Computed values

Crystal & System & Theory & Remark & Result \\
\hline
Ru(dmbd)(CO) adsorbed on Ru/Si-terminated CsCl-type RuSi(110) & dmbd: 2,3-dimethylbutadiene & rev-vdW-DF2 & - & net Bader charge of the adsorbate -0.26 e; ΔΦ upon adsorption (1 adsorbate per 0.97 nm²) -0.95 eV; wavenumber of the stiffest harmonic adsorbate mode 3089 cm^-1 \\
CHNH$_2$ adsorbate on an ε-TaN(10$\bar{1}$1) slab with N termination & - & rev-vdW-DF2 & - & net Bader charge of the adsorbate -0.75 e; ΔΦ upon adsorption (1 adsorbate per 1.12 nm²) -0.56 eV; wavenumber of the stiffest harmonic adsorbate mode 3412 cm^-1 \\
Ni(CO)$_4$ adsorbed on the clean NiSi(010) surface, indexed in the Pnma setting with b shortest & non-dissociative adsorption, θ = 0.89 nm⁻² & r2SCAN+rVV10 & partly dissociated, with a bond stretched by over 18%; the thin slab distorts; the surface is metastable, as it has a lower form; at best metastable, as a reacted form is lower in r2SCAN+rVV10 & net Bader charge of the adsorbate -0.89 e; adsorbate-induced work function change 0.16 eV \\
Ta(NMe2)5 adsorbed on a free monolayer of WSe2 & non-dissociative adsorption, θ = 0.66 nm⁻² & r2SCAN+rVV10 & - & net Bader charge of the adsorbate -0.01 e; adsorption-induced vacuum level shift -0.36 eV \\